DFT results

Within vdW-DF-cx, RuNiGe$_{2}$ [Pmc2$_{1}$] is found to have an electronic DOS in a window of about ±0.2 eV centered on the Fermi energy of 0.284 states/eV per atom.
Mg$_{2}$WB$_{6}$ [P6/mmm] was studied in DFT (PBE), where its electronic DOS in a window of about ±0.2 eV centered on the Fermi energy equals 0.248 states/eV per atom.